First-principles data

We ran GGA-PBEsol on antisite disorder in Nb₃Al (triniobium aluminide) (space group #223) (long-range atomic order 0.75, ordered limit 1, random limit 0) and found that its typical Al–Al NN distance is 2.92 Å, its typical separation of Al from its nearest Nb neighbour is 2.85 Å and its typical Nb–Nb NN distance is 2.57 Å.